{"formula": "La2MgTiO6 (lanthanum magnesium titanate)", "sg": "P21/c, #14", "case": "Ti(Mg), growth conditions most conducive to defect formation", "xc": "r2SCAN with HSE06 band edges", "charge-state +2 formation energy (E_F at the VB maximum) [eV]": -7.93, "charge-state +1 formation energy (E_F at the VB maximum) [eV]": -4.01, "charge-state 0 formation energy (E_F at the VB maximum) [eV]": 0.16, "charge-state -1 formation energy (E_F at the VB maximum) [eV]": 4.54, "charge-state -2 formation energy (E_F at the VB maximum) [eV]": 9.49}
{"formula": "In2LaPd (021) surface", "sg": "Cmcm, #63", "case": "La termination above In", "xc": "r2SCAN", "outward relaxation of surface La atoms relative to the slab center [angstrom]": -0.27}
{"formula": "chalcopyrite CuAlSe2", "sg": "I-42d", "case": "Al vacancy", "xc": "r2SCAN with HSE06 band edges", "remark": "further charges may be stable", "(2-/3-) triple acceptor level above the valence band [eV]": 1.77, "(2-/3-) triple acceptor level below the conduction band [eV]": 0.50}
{"formula": "Gd2S3-type Y2O3", "sg": "Pnma", "case": "interstitial Li", "xc": "HSE06", "(+/0) donor level above the valence band [eV]": 4.26, "(+/0) donor level below the conduction band [eV]": 0.02}
{"formula": "BeO4Zn3 (100) surface", "sg": "Pmn21, #31", "case": "ZnBeO2 termination above O, from the bulk band edges", "xc": "HSE06", "electron affinity (EA) [eV]": 4.04}
{"formula": "Na4PbO4 (sodium orthoplumbate)", "sg": "P-1, #2", "xc": "r2SCAN", "ΔE_f [eV per atom]": -1.43}
{"formula": "CaO5Sr4 (110) surface", "sg": "I4/m, #87", "case": "SrO termination above SrO, from the bulk band edges", "xc": "r2SCAN", "ionization potential [eV]": 3.96}
{"formula": "Ag3PO4", "sg": "P-43n", "xc": "r2SCAN", "shortest P–O bond length [angstrom]": 1.55, "shortest Ag–O bond length [angstrom]": 2.38}
{"formula": "CdZnSi2As4", "sg": "I-4", "xc": "r2SCAN", "convex hull distance ΔE_hull [meV per atom]": 12, "atomization energy per atom [eV per atom]": 3.15, "calculated density [g/cm3]": 4.88}
{"formula": "shandite-type Pb2Pd3Se2", "xc": "r2SCAN", "shortest Pd–Se bond length [angstrom]": 2.46, "shortest Pd–Pb bond length [angstrom]": 2.99}
{"formula": "orthorhombic Y2TiO5", "sg": "Pnma", "case": "Y vacancy, site 4c at 0.14 0.25 0.56", "xc": "r2SCAN with HSE06 band edges", "unpaired electron number in the q = -2 state": 1, "unpaired electron number in the q = -3 state": 0.00}
{"formula": "AgBaSe3Y (011) surface", "sg": "Cmcm, #63", "case": "Ag termination above Se, from the bulk band edges", "xc": "r2SCAN+rVV10", "ionization potential [eV]": 5.39}